First-principles data

[rev-vdW-DF2] atomic O on the Al-terminated Al3Ta(110) surface, the most weakly bound atom of an adsorbed layer of 10.0 O atoms/nm² (7 per cell), with the others left on the surface, most stable site (remark: metastable, as a structure with one of the layer's atoms under the surface lies lower): O vibrational frequency (lowest of three modes, frozen lattice) = 370 1/cm, O vibrational frequency (second highest of three modes, frozen lattice) = 486 1/cm, frozen-host frequency of the hardest of the three vibrational modes of the oxygen atom = 629 1/cm